Computed values

According to HSE06, substitutional vanadium on the Cd site in hexagonal cadmium(II) sulfide has a minimum V–S interatomic distance in charge state +1 of 2.34 Å, a vanadium displacement from the lattice site in the +1 charge state of 0.01 Å, a minimum V–S interatomic distance in charge state 0 of 2.44 Å and a vanadium displacement from the lattice site in the 0 charge state of 0.12 Å.